Calculated properties

Task: estimate the r2SCAN result for Al2PtPd8 (C2/m, monoclinic).
Answer: computed band gap 0.0 eV

Q: What does r2SCAN+rVV10 give for ReO2Cl3 (Pnnm, orthorhombic)?
A: The volume is 21 Å³/atom.

Task: estimate the r2SCAN+U result for Mn2Ti3NbP6O24 (R3, rhombohedral).
Answer: largest spin moment within a sphere 4.35 μB

Q: What does r2SCAN give for TiAlCa2Si2O9F (P1, triclinic)?
A: The energy of formation is -3.4 eV/atom.

Q: What does r2SCAN+rVV10 shifted to the HSE06 gap give for CaMg2Cl6·12H2O (R-3)?
A: The refractive index at long wavelengths is 1.55, the electronic permittivity is 2.40, the refractive index at 589 nm is 1.56, the birefringence at long wavelengths is 0.015, the birefringence at 589 nm is 0.015 and the Abbe number is 56.
Experiment gives it a refractive index of 1.52 (tachyhydrite, at 589 nm, single value) and a size of the birefringence of 0.008 (tachyhydrite, single crystal, at 589 nm).

Q: What does r2SCAN give for Y2IrPtIn4 (Amm2)?
A: The nearest neighbours (Ir–In) is 2.74 Å, the nearest neighbours (Pt–In) is 2.76 Å, the nearest neighbours (Y–Pt) is 2.99 Å and the nearest neighbours (Y–Ir) is 3.00 Å.

Q: What does r2SCAN give for LaBa3 (P-6m2, hexagonal)?
A: The field gradient Vzz (La) is 2.70 ×10²¹ V/m², the field gradient's asymmetry (La) is 0.00, the quadrupole coupling size (La) is 13.5 MHz and the highest NQR line (La) is 2.88 MHz.

Q: What does r2SCAN give for CuRbHF6 (P1, triclinic)?
A: The nearest neighbours (H–F) is 0.98 Å, the nearest neighbours (Cu–F) is 1.75 Å and the nearest neighbours (Rb–F) is 2.84 Å.

Task: estimate the r2SCAN+rVV10 result for RbI2Br (Cm, monoclinic).
Answer: energy of formation -1.0 eV/atom

Q: What does r2SCAN+rVV10 give for SrAgLiCl4 (Imma, orthorhombic)?
A: The nearest neighbours (Ag–Cl) is 2.53 Å, the nearest neighbours (Li–Cl) is 2.62 Å and the nearest neighbours (Sr–Cl) is 2.85 Å.

Task: estimate the r2SCAN+rVV10 result for C5H3ClCuNS (P21/c).
Answer: electrons per atom (filled shells, Cu 3d) 9.7, band centre from the valence band top (filled shells, Cu 3d) -1.71 eV, electrons per atom (filled shells, C 2p) 2.4, band centre from the valence band top (filled shells, C 2p) -6.44 eV, electrons per atom (filled shells, N 2p) 3.2 and band centre from the valence band top (filled shells, N 2p) -5.98 eV

Task: estimate the r2SCAN result for RhW2Ti2 (I4/mmm, tetragonal).
Answer: energy of formation -0.4 eV/atom

Q: What does r2SCAN give for Mo6V2Ti (C2/m, monoclinic)?
A: The plasma frequency is 5.40 eV, the rms Fermi velocity is 5.17 ×10⁵ m/s, the resistivity times mean free path is 9.80 ×10⁻¹⁶ Ω m², the lowest plasma frequency is 5.05 eV, the highest plasma frequency is 5.82 eV and the resistivity times mean free path along best axis is 8.50 ×10⁻¹⁶ Ω m².

Task: estimate the r2SCAN+rVV10 shifted to the HSE06 gap result for Li2SnB2O6 (P-3, trigonal).
Answer: refractive index at long wavelengths 1.67, electronic permittivity 2.79, refractive index at 589 nm 1.69, birefringence at long wavelengths 0.066, birefringence at 589 nm 0.070 and Abbe number 59

Task: estimate the r2SCAN result for Eu4Os6O19 (I23).
Answer: electrons per atom (filled shells, O 2p) 4.8 and band centre from the Fermi level (filled shells, O 2p) -4.69 eV

Q: What does r2SCAN+rVV10 give for C14H14ClNO6 (P-1, triclinic)?
A: The computed band gap is 3.0 eV.

Q: What does r2SCAN+rVV10 give for LiBiSn2Se4 (P2/m)?
A: The volume is 25 Å³/atom.

Q: What does r2SCAN+rVV10 give for C16H10S2 (P-1, triclinic)?
A: The bulk modulus is 11 GPa.

Task: estimate the r2SCAN result for ZnSr2Si (Amm2, orthorhombic).
Answer: elastic constant (C11) 93.9 GPa, elastic constant (C12) 12.8 GPa, elastic constant (C13) 21.2 GPa, elastic constant (C22) 68.6 GPa, elastic constant (C23) 23.2 GPa and elastic constant (C33) 47.4 GPa

Q: What does r2SCAN+U give for double perovskite MnCoSm2O6?
A: The electrons per atom (filled shells, Sm 5d) is 1.2, the band centre from the valence band top (filled shells, Sm 5d) is -3.45 eV, the electrons per atom (filled shells, Co 3d) is 7.1, the band centre from the valence band top (filled shells, Co 3d) is -2.74 eV, the electrons per atom (filled shells, Mn 3d) is 4.8 and the band centre from the valence band top (filled shells, Mn 3d) is -4.23 eV.

Task: estimate the r2SCAN result for GaNiFe2N (P4/mmm, tetragonal).
Answer: plasma frequency 2.50 eV, rms Fermi velocity 3.74 ×10⁵ m/s, resistivity times mean free path 32.8 ×10⁻¹⁶ Ω m², lowest plasma frequency 2.23 eV, highest plasma frequency 2.62 eV and resistivity times mean free path along best axis 28.3 ×10⁻¹⁶ Ω m²

Q: What does r2SCAN give for Ga2Ag2Se3S (C2, monoclinic)?
A: The elastic constant (C46) is -1.9 GPa.

Task: estimate the r2SCAN shifted to the HSE06 gap result for PtRb3H5 (P4/mbm, tetragonal).
Answer: onset of direct absorption at 1 per μm 4.27 eV, computed onset above band gap 0.59 eV, onset of direct absorption at 10 per μm 4.46 eV, direct absorption at 589 nm 0.00 per μm and efficiency of an ideal solar cell 0.5 μm thick by direct absorption 0.0 %

Q: What does r2SCAN give for GaLaSr2O5 (Fmmm, orthorhombic)?
A: The elastic constant (C11) is 157 GPa, the elastic constant (C12) is 58.1 GPa, the elastic constant (C13) is 78.4 GPa, the elastic constant (C22) is 187 GPa, the elastic constant (C23) is 79.5 GPa and the elastic constant (C33) is 201 GPa.

Task: estimate the r2SCAN result for Rh2Ti2SbAs (Pm, monoclinic).
Answer: mean electron mass 0.74 m_e

Q: What does r2SCAN+U give for Ba4CaCu2Cr4F28 (C2)?
A: The site moments (Cu) is -0.79 μB.

Task: estimate the r2SCAN+rVV10 shifted to the HSE06 gap result for AuKRbI (R3m, rhombohedral).
Answer: onset of direct absorption at 1 per μm 3.43 eV, computed onset above band gap 0.13 eV, onset of direct absorption at 10 per μm 3.48 eV, direct absorption at 589 nm 0.00 per μm and efficiency of an ideal solar cell 0.5 μm thick by direct absorption 1.5 %

Task: estimate the r2SCAN+rVV10 shifted to the HSE06 gap result for C18H16CdN14O2 (P-1, triclinic).
Answer: refractive index at 589 nm (at 35° from a) 1.56, refractive index at 589 nm (at 41° from b) 1.92 and refractive index at 589 nm (at 49° from b) 2.21

Task: estimate the r2SCAN result for SnGa2Zn2 (I4/mmm, tetragonal).
Answer: states at the Fermi level 0.31 per eV per atom

Q: What does r2SCAN give for BiMgO(PO4) (P21/c)?
A: The field gradient Vzz (Bi) is -68.5 ×10²¹ V/m², the field gradient's asymmetry (Bi) is 0.54, the quadrupole coupling size (Bi) is 699 MHz, the highest NQR line (Bi) is 114 MHz, the field gradient Vzz (Mg) is 0.89 ×10²¹ V/m² and the field gradient's asymmetry (Mg) is 0.94.

Task: estimate the r2SCAN result for RuW2B2 (Immm, orthorhombic).
Answer: permittivity at 633 nm (ε1) -0.13 and permittivity at 633 nm (ε2) 32

Task: estimate the r2SCAN+rVV10 result for Cs2KHgCl5 (Cmc21).
Answer: mean Bader basin volume (Cs) 37.6 Å³, mean Bader basin volume (K) 21.4 Å³, mean Bader basin volume (Hg) 23.0 Å³ and mean Bader basin volume (Cl) 34.8 Å³